Simulation summary

Calculations on a 5-atom tantalum cluster supported on bare β-Si$_3$N$_4$(0001) (lowest flat-lying form) with r²SCAN+rVV10 (remark: the surface is metastable, as it has a lower form; the flat form isn't level) yield a shortest Ta-Ta distance within the cluster of 2.47 Å, a shortest distance to a surface N atom of 1.95 Å, a net Bader charge on the cluster of 5.37 e, a net Hirshfeld spin moment on the cluster of 1.5 μB and an adhesion energy against the free cluster frozen in this shape (positive if bound) of 26.64 eV.